Computed values

## AlB2 [P6/mmm, #191], r2SCAN structure
r²SCAN results
specific Sharvin conductance, (0001) plane: 1.02 ×10¹⁵ S/m²
specific Sharvin conductance, (10-10) plane: 0.744 ×10¹⁵ S/m²
specific Sharvin conductance, (11-20) plane: 0.708 ×10¹⁵ S/m²
specific Sharvin conductance, (10-11) plane: 0.823 ×10¹⁵ S/m²

## SnAgSc [P-62m, #189], r2SCAN structure
HSE06 results
specific Sharvin conductance, (0001) plane: 0.130 ×10¹⁵ S/m²
specific Sharvin conductance, (10-10) plane: 0.0812 ×10¹⁵ S/m²
specific Sharvin conductance, (11-20) plane: 0.0786 ×10¹⁵ S/m²
specific Sharvin conductance, (10-11) plane: 0.120 ×10¹⁵ S/m²

## OsLuB2 [Pnma, #62], r2SCAN structure, axes b < a < c
PBEsol results
specific Sharvin conductance, (001) plane: 0.239 ×10¹⁵ S/m²
specific Sharvin conductance, (100) plane: 0.278 ×10¹⁵ S/m²
specific Sharvin conductance, (010) plane: 0.242 ×10¹⁵ S/m²
specific Sharvin conductance, (110) plane: 0.264 ×10¹⁵ S/m²
specific Sharvin conductance, (101) plane: 0.250 ×10¹⁵ S/m²
specific Sharvin conductance, (011) plane: 0.241 ×10¹⁵ S/m²

## Cu4La5P4O4Cl2 [I4/mmm, #139], r2SCAN structure
HSE06 results
specific Sharvin conductance, (001) plane: 0.00121 ×10¹⁵ S/m²
specific Sharvin conductance, (100) plane: 0.179 ×10¹⁵ S/m²
specific Sharvin conductance, (110) plane: 0.152 ×10¹⁵ S/m²
specific Sharvin conductance, (101) plane: 0.178 ×10¹⁵ S/m²
specific Sharvin conductance, (111) plane: 0.151 ×10¹⁵ S/m²

## Cu4Na3S4 [Pbam, #55], r2SCAN structure, axes c < a < b
LAK results
specific Sharvin conductance, (111) plane: 0.298 ×10¹⁵ S/m²

## CrB4 [Pnnm, #58], r2SCAN structure, axes c < a < b
r²SCAN results
specific Sharvin conductance, (111) plane: 0.140 ×10¹⁵ S/m²

## Pb2Mg2Ba [P4/nmm, #129], r2SCAN structure
PBEsol results
specific Sharvin conductance, (001) plane: 0.0520 ×10¹⁵ S/m²
specific Sharvin conductance, (100) plane: 0.327 ×10¹⁵ S/m²
specific Sharvin conductance, (110) plane: 0.284 ×10¹⁵ S/m²
specific Sharvin conductance, (101) plane: 0.304 ×10¹⁵ S/m²
specific Sharvin conductance, (111) plane: 0.274 ×10¹⁵ S/m²

## L10 AuCu [P4/mmm, #123]
PBEsol results
remark: not checked against measurements; the lattice has imaginary phonons at 295 K in one or more functionals
specific Sharvin conductance, (001) plane: 0.876 ×10¹⁵ S/m²
specific Sharvin conductance, (100) plane: 0.953 ×10¹⁵ S/m²
specific Sharvin conductance, (110) plane: 0.893 ×10¹⁵ S/m²
specific Sharvin conductance, (101) plane: 0.887 ×10¹⁵ S/m²
specific Sharvin conductance, (111) plane: 0.920 ×10¹⁵ S/m²
average Sharvin conductance per unit area over all plane orientations: 0.909 ×10¹⁵ S/m²

## L10 CdPd
TASK results
remark: not checked against measurements
specific Sharvin conductance, (001) plane: 0.810 ×10¹⁵ S/m²
specific Sharvin conductance, (100) plane: 0.622 ×10¹⁵ S/m²
specific Sharvin conductance, (110) plane: 0.531 ×10¹⁵ S/m²
specific Sharvin conductance, (101) plane: 0.646 ×10¹⁵ S/m²
specific Sharvin conductance, (111) plane: 0.624 ×10¹⁵ S/m²
average Sharvin conductance per unit area over all plane orientations: 0.645 ×10¹⁵ S/m²

## NiSi [Pmmn, #59], with the a axis shorter than b
HSE06 results
remark: not checked against measurements
specific Sharvin conductance, (111) plane: 0.543 ×10¹⁵ S/m²
average Sharvin conductance per unit area over all plane orientations: 0.554 ×10¹⁵ S/m²

## Ni12CaB6 [R-3m, #166], r2SCAN structure
r²SCAN results
specific Sharvin conductance, (0001) plane: 0.538 ×10¹⁵ S/m²
specific Sharvin conductance, (10-10) plane: 0.523 ×10¹⁵ S/m²
specific Sharvin conductance, (11-20) plane: 0.508 ×10¹⁵ S/m²
specific Sharvin conductance, (10-11) plane: 0.525 ×10¹⁵ S/m²

## ZnSrSi [P63/mmc, #194], r2SCAN structure
PBEsol results
specific Sharvin conductance, (0001) plane: 0.0758 ×10¹⁵ S/m²
specific Sharvin conductance, (10-10) plane: 0.169 ×10¹⁵ S/m²
specific Sharvin conductance, (11-20) plane: 0.170 ×10¹⁵ S/m²
specific Sharvin conductance, (10-11) plane: 0.161 ×10¹⁵ S/m²

## Ta5Ni4P4 [I4/m], r2SCAN structure
r²SCAN results
specific Sharvin conductance, (001) plane: 0.341 ×10¹⁵ S/m²
specific Sharvin conductance, (100) plane: 0.301 ×10¹⁵ S/m²
specific Sharvin conductance, (110) plane: 0.301 ×10¹⁵ S/m²
specific Sharvin conductance, (101) plane: 0.335 ×10¹⁵ S/m²
specific Sharvin conductance, (111) plane: 0.331 ×10¹⁵ S/m²

## SnNi2Lu6 [Immm, #71], r2SCAN structure, axes a < b < c
PBEsol results
specific Sharvin conductance, (111) plane: 0.202 ×10¹⁵ S/m²

## NiTiGe [Pnma, #62], r2SCAN structure, axes b < a < c
PBEsol results
specific Sharvin conductance, (111) plane: 0.0744 ×10¹⁵ S/m²

## Pt5Ba [P6/mmm, #191], r2SCAN structure
r²SCAN results
specific Sharvin conductance, (0001) plane: 0.598 ×10¹⁵ S/m²
specific Sharvin conductance, (10-10) plane: 0.435 ×10¹⁵ S/m²
specific Sharvin conductance, (11-20) plane: 0.444 ×10¹⁵ S/m²
specific Sharvin conductance, (10-11) plane: 0.580 ×10¹⁵ S/m²

## BiLa2N [P4/nmm, #129], r2SCAN structure
r2SCAN + spin-orbit coupling results
remark: without dispersion, so weakly bound layers or chains may lie too far apart; its Fermi surface is small, so slight doping could change this greatly; it has a gap, or nearly one, in some functional, so may be no metal
specific Sharvin conductance, (001) plane: 0.0239 ×10¹⁵ S/m²
specific Sharvin conductance, (100) plane: 0.0336 ×10¹⁵ S/m²
specific Sharvin conductance, (110) plane: 0.0352 ×10¹⁵ S/m²
specific Sharvin conductance, (101) plane: 0.0325 ×10¹⁵ S/m²
specific Sharvin conductance, (111) plane: 0.0342 ×10¹⁵ S/m²

## RhTi2 [I4/mmm, #139]
TASK results
remark: not checked against measurements
specific Sharvin conductance, (001) plane: 0.403 ×10¹⁵ S/m²
specific Sharvin conductance, (100) plane: 0.588 ×10¹⁵ S/m²
specific Sharvin conductance, (110) plane: 0.512 ×10¹⁵ S/m²
specific Sharvin conductance, (101) plane: 0.568 ×10¹⁵ S/m²
specific Sharvin conductance, (111) plane: 0.514 ×10¹⁵ S/m²
average Sharvin conductance per unit area over all plane orientations: 0.504 ×10¹⁵ S/m²

## B1 YSb, r2SCAN structure
HSE06 results
remark: without dispersion, so weakly bound layers or chains may lie too far apart
specific Sharvin conductance, (001) plane: 0.0846 ×10¹⁵ S/m²
specific Sharvin conductance, (110) plane: 0.0863 ×10¹⁵ S/m²
specific Sharvin conductance, (111) plane: 0.0879 ×10¹⁵ S/m²

## LaPd2Ga [Pnma], r2SCAN structure, axes c < b < a
LAK results
specific Sharvin conductance, (111) plane: 0.320 ×10¹⁵ S/m²

## β-WB, r2SCAN structure, axes c < a < b
r2SCAN + spin-orbit coupling results
specific Sharvin conductance, (001) plane: 1.22 ×10¹⁵ S/m²
specific Sharvin conductance, (100) plane: 0.889 ×10¹⁵ S/m²
specific Sharvin conductance, (010) plane: 0.960 ×10¹⁵ S/m²
specific Sharvin conductance, (110) plane: 0.909 ×10¹⁵ S/m²
specific Sharvin conductance, (101) plane: 1.04 ×10¹⁵ S/m²
specific Sharvin conductance, (011) plane: 1.17 ×10¹⁵ S/m²

## Ga2Nb3 [P4/mbm, #127], r2SCAN structure
r2SCAN + spin-orbit coupling results
specific Sharvin conductance, (001) plane: 0.565 ×10¹⁵ S/m²
specific Sharvin conductance, (100) plane: 0.343 ×10¹⁵ S/m²
specific Sharvin conductance, (110) plane: 0.327 ×10¹⁵ S/m²
specific Sharvin conductance, (101) plane: 0.520 ×10¹⁵ S/m²
specific Sharvin conductance, (111) plane: 0.487 ×10¹⁵ S/m²

## Ti2InC [P63/mmc], r2SCAN structure
r2SCAN + spin-orbit coupling results
specific Sharvin conductance, (0001) plane: 0.139 ×10¹⁵ S/m²
specific Sharvin conductance, (10-10) plane: 0.465 ×10¹⁵ S/m²
specific Sharvin conductance, (11-20) plane: 0.436 ×10¹⁵ S/m²
specific Sharvin conductance, (10-11) plane: 0.459 ×10¹⁵ S/m²

## SnNi2Li [Fm-3m, #225]
HSE06 results
remark: not checked against measurements; the lattice has imaginary phonons at 295 K in one or more functionals; this method has a lower state, which isn't used
specific Sharvin conductance, (001) plane: 1.00 ×10¹⁵ S/m²
specific Sharvin conductance, (110) plane: 1.01 ×10¹⁵ S/m²
specific Sharvin conductance, (111) plane: 1.05 ×10¹⁵ S/m²
average Sharvin conductance per unit area over all plane orientations: 1.02 ×10¹⁵ S/m²